Simulation summary

a shorted capacitor of tetragonal (P4mm) BaTiO3 (001) between SrO-ended SrIrO3(001) electrodes, 17 cation planes thick, ending in TiO2, cubic perovskite SrIrO3 strained to fit the film, abrupt single-domain model; self-consistent HSE06 on r2SCAN+rVV10 geometries (remark: not checked against measurements; a hybrid is unreliable in the metal); through-thickness electric field in the film (positive along P, negative against it): -2.0 MV/cm
AbA BcB-stacked Janus bilayer WSSe (Se-W-S/S-W-Se), under a vertical pressure of 2 GPa, sites lettered from the bottom, anions in capitals; HSE06 on r2SCAN+rVV10 geometries (remark: not checked against measurements); theoretical bandgap: 1.44 eV
β-Si3N4(10-10) (4.5 NH2/nm², 4.5 NH/nm²) after Br substitution of 1.5 NH2/nm², reaction NH2(surface) + 1/2 Br2(g) → Br(surface) + 1/2 N2(g) + H2(g), 1.32 nm² cell; rev-vdW-DF2//r2SCAN+rVV10 (remark: not checked against measurements); cumulative average reaction energy up to this coverage, starting from zero: 0.24 eV
Ga2O3 with an amorphous structure, Ga atom (neighbours O at 1.82, 1.84 and 1.87 Å; H at 1.53 Å; nearest metal Ga at 3.05 Å; 1.53 Å from the defect) at an O vacancy holding one H (charge -1; as H on metal; the missing O was bonded to 3 Ga; nearest metals Ga at 1.9 Å, Ga at 1.9 Å, Ga at 2.0 Å, Ga at 2.6 Å and Ga at 3.2 Å); HSE06 ΔSCF on r2SCAN geometries (remark: not checked against measurements; a learned potential made the glass; metals trap two of the electrons; without the cell's charged background, about 0.2 eV higher per unit of positive charge); Ga 2p binding energy relative to the average for gallium in the defect-free film: -0.01 eV
B/Cu(110) penetration TS, 1.8 B atoms/nm², between its most stable site up to 2.15 Å deep and that 2.15 to 4.3 Å deep; rev-vdW-DF2; largest shift in a host atom's position: 1.12 Å; E_strain(host): 1.51 eV
cubic zinc-blende AlN with 16.7% of the cations substituted by Mg and 16.7% by Ge, stress-free, one quasi-random Al32Mg8Ge8N48 cell; DFT (LDA) (remark: not checked against measurements); energy above the wurtzite phase: 19.2 meV per formula unit
tetragonal ZrAl3 (I4/mmm), unsupported 2.8-nm-thick nanosheet with (001) faces, made, D023 structure, 19 atomic layers, both faces Al-terminated and cut 2.14 Å above the next Al/Zr layer, 300 K, current along [010]; PBEsol + non-self-consistent spin-orbit coupling on rescaled r2SCAN geometries (remark: not checked against measurements); conductance per unit width in the ballistic limit: 16.7 G₀/nm; Sharvin conductance per unit area: 0.464 ×10¹⁵ S/m²; ballistic conductance per unit area normalised by its bulk value: 1.05; conductivity relative to bulk at the same constant relaxation time: 0.951
Si, (Au_Si + Li_i) complex, charge +1, spin 3/2, about C3v symmetry, nucleus: Si with 3 Si at 2.34 Å and 1 Au at 2.42 Å, 2.42 Å from the atom with the most spin; hybrid DFT (HSE06) (remark: the ground state is unsure; the isotropic part lacks core polarization); ²⁹Si isotropic hyperfine coupling constant: -10.9 MHz; ²⁹Si anisotropic hyperfine parameter b (with A∥ = a + 2b): -10.8 MHz